Calculated properties

## Zr3SnO8 (space group P1)
DFT (r2SCAN) results
bulk modulus B: 201 GPa

## potassium vanadium oxide (K3V3O8) (space group P-3m1), (0001)-oriented surface
r²SCAN+rVV10 results
surface energy γ: 0.53 J m⁻²